{"formula": "α-cristobalite SiO2(101) with 4.9 single silanols per nm²", "case": "reaction Hf-O-H* + InMe3 → Hf-O-InMe2* + CH4 (next cycle's ligand exchange; following O-H* + HfCl4 → O-HfCl3* + HCl and then O-HfCl3* + H2O → O-HfCl2(OH)* + HCl and then O-HfCl2(OH)* + H2O → O-HfCl(OH)2* + HCl and then O-HfCl(OH)2* + H2O → O-Hf(OH)3* + HCl; the grafted Hf is bonded to one O and one OH of the surface), 1.63 nm² cell", "xc": "r²SCAN+rVV10", "remark": "not checked against measurements", "adsorption energy before reaction (negative if bound) [eV]": -0.95, "reaction energy (from the separated reactants to the separated products) [eV]": -1.57, "reaction energy (from the separated reactants to the separated products, at the best site found) [eV]": -1.70, "reaction energy (from the separated reactants to the adsorbed products, before desorption) [eV]": -1.72, "desorption energy of the gaseous product [eV]": 0.14}
{"formula": "tungsten cobalt boride W2CoB2", "sg": "Immm", "xc": "HSE", "remark": "not checked against measurements; this method has a lower state, which isn't used", "product ρλ of resistivity and mean free path (constant mean free path, along a) [×10⁻¹⁶ Ω m²]": 11.4, "product ρλ of resistivity and mean free path (constant mean free path, along b) [×10⁻¹⁶ Ω m²]": 7.42, "product ρλ of resistivity and mean free path (constant mean free path, along c) [×10⁻¹⁶ Ω m²]": 14.6, "product ρλ of resistivity and mean free path (constant mean free path, averaged over directions) [×10⁻¹⁶ Ω m²]": 10.3}
{"formula": "amorphous In-Ga-Zn oxide (In:Ga:Zn = 4:2:3)", "case": "O atom (bonded to 1 In, 1 Ga and 1 Zn; 3.55 Å from the defect) at an O vacancy (charge 0; the missing O was bonded to 2 In and 1 Ga; nearest metals Ga at 1.4 Å, In at 1.8 Å, In at 2.3 Å, Zn at 2.7 Å and Zn at 3.4 Å)", "xc": "LAK on r²SCAN geometries", "remark": "such values missed their lab check; a learned potential made the glass", "quadrupole coupling C_Q of ¹⁷O [MHz]": 5.57}
{"formula": "initially bare rutile TiO2(110), after replacing 0.9 O per nm² by 2 F each", "case": "reaction O(surface) + F2(g) → 2 F(surface) + 1/2 O2(g), 1.15 nm² cell", "xc": "HSE06//r²SCAN+rVV10", "remark": "not checked against measurements; a rebuilt layer, which a real surface needn't reach; sensitive to the slab's thickness", "mean reaction energy (from zero up to this coverage) [eV]": -5.02}